Computed values

formula; space group; theory; result
CrNi4Zn3; P4/mmm; r2SCAN; "shortest Ni–Zn distance 2.49 Å; shortest Cr–Ni distance 2.54 Å"
Hg·NH3; Aem2; r2SCAN+rVV10; "shortest N–H distance 1.02 Å; closest Hg–Hg contact distance 3.20 Å"
Cs4ReO5; I4; r2SCAN+rVV10; "shortest Re–O distance 1.76 Å; shortest Cs–O distance 2.86 Å"
Y8Cu; P-62m; r2SCAN; "shortest Y–Cu distance 2.92 Å; closest Y–Y contact distance 3.41 Å"
IrAl6; Cmcm; r2SCAN; shortest Ir–Al distance 2.52 Å
Co3U2O8; Pnnm; r2SCAN+U; "shortest Co–O distance 1.93 Å; shortest U–O distance 1.99 Å"
Ge2W9O27; Cm; r2SCAN+U; "shortest W–O distance 1.80 Å; shortest Ge–O distance 1.85 Å"
La2NiAl7; I4_1md; r2SCAN; "shortest Ni–Al distance 2.36 Å; closest Al–Al contact distance 2.57 Å; shortest La–Al distance 3.19 Å"
RbCuPtSe3; P2_1/m; r2SCAN+rVV10; "shortest Cu–Se distance 2.45 Å; shortest Pt–Se distance 2.50 Å; shortest Rb–Se distance 3.41 Å"
K5GaO4; Pmmn; r2SCAN; "shortest Ga–O distance 1.90 Å; shortest K–O distance 2.62 Å"
Y4Te3Se4; C2/m; r2SCAN+rVV10; "closest Te–Te contact distance 2.78 Å; shortest Y–Se distance 2.80 Å; shortest Y–Te distance 3.09 Å"
K3Ba2US6; C2/m; r2SCAN+rVV10; "shortest U–S distance 2.65 Å; shortest Ba–S distance 3.12 Å; shortest K–S distance 3.14 Å"